DFT results

Formula; Space group; measured; Method; E_f [eV atom⁻¹]
SD-Li₂PO₂N; -; -; r²SCAN; -2.05
V₉Pt; P4/m; -; PBE; -0.19
Y₃Cu₂Al₇; R-3m; -; r²SCAN; -0.54
Sr₅Al₉; R-3m; -; r²SCAN; -0.30
MgAl₂Se₄; R-3m; -; r²SCAN; -1.14
Ti₄As₅; P-6m2; -; r²SCAN; -0.88
Ba2Ca(O2)3; C2/m; -; r²SCAN+rVV10; -2.13
lithium bismuthate (LiBiO₃); C2/m; -; r²SCAN+rVV10; -1.33
Ba₄Ac₂Al₉; R-3m; -; r²SCAN; -0.33
A15 Mo₃Sn; -; -; r²SCAN; 0.06
CuAlGe; R-3m; -; r²SCAN; -0.03
BeNiF6; P21/c; -; r²SCAN+rVV10; -2.32
Ti₂Pd₂In; P4/mbm; -; PBE; -0.50
TiNiBi; F-43m; -; r²SCAN+rVV10; -0.23
ScNi₄Ga₂; P4₂/mnm; -; PBE; -0.43
Sr₄PdO₆; R-3c; -; r²SCAN; -2.44
KSrBiF₆; Cmcm; -; r²SCAN; -3.26
ZnTh₂N₂; I4/mmm; -; r²SCAN; -1.34
TlPb₂O₂Br; P2₁/m; -; HSE06+D3; -0.94
germanium monoselenide (GeSe); Pmn2₁; GeSe (Pnma): formation enthalpy = -50.3 kJ/mol (298.15 K); r²SCAN+D4; -0.19
BaMo₂As₂; P4/mbm; -; r²SCAN; -0.56
Th₃CN₂; Immm; -; r²SCAN; -1.32
PbPtS2; Cmc21; -; r²SCAN; -0.47
BaCd₂TeO₆; R3; -; r²SCAN+rVV10; -1.74